With PBE0-D3(BJ), we obtain for gaseous AuMe3(vtms) (vtms: vinyltrimethylsilane) a shortest Au-C distance (centre to ligand) of 2.047 Å, a longest Au-C distance (centre to ligand) of 2.331 Å, an intrinsic atomic orbital charge on the central Au of 1.01 e and a Bader charge on the central Au of 0.42 e.